Calculated properties

alpha-Al2O3 (R-3c), interstitial O next to interstitial O, charge +1, spin 1/2, about C1 symmetry, nucleus: Al with 6 O at 1.77 to 1.98 Å, 1.77 Å from the atom with the most spin; DD-PBE0 on HSE06 geometries (remark: the isotropic part lacks core polarization); isotropic ²⁷Al hyperfine coupling a -20.9 MHz; axial ²⁷Al hyperfine coupling b (A∥ = a + 2b) 1.37 MHz